formula & symmetry & system & functional & nearest-neighbour W–Se distance, charge state +3 [angstrom] & nearest-neighbour W–Zn distance, charge state +2 [angstrom] & nearest-neighbour W–Zn distance, charge state +1 [angstrom] & nearest-neighbour W–Zn distance, charge state 0 [angstrom] & nearest-neighbour W–Se distance, charge state -1 [angstrom] \\
\hline
tetragonal ordered Mg$_{0.5}$Zn$_{0.5}$Se & P$\bar{4}$m2, tetragonal & tungsten at an interstitial site, an ordered alloy & r2SCAN+rVV10 & 2.71 & 2.58 & 2.57 & 2.55 & 2.41 \\